HSE06 hybrid DFT gives neutral interstitial Ar (Ar(i)) in HgCrF6 (space group R-3) (32-atom host supercell) (remark: doubtful) a theoretical largest E_g near the Fermi energy of 2.852 eV.